Computed values

crystal	symmetry	case	functional	E_form [eV]
tetragonal PbGeSi14	P-42m	Cu_i⁰, 32-atom cell, from the pure elements	PET-OMAD-S (machine-learned potential)	1.39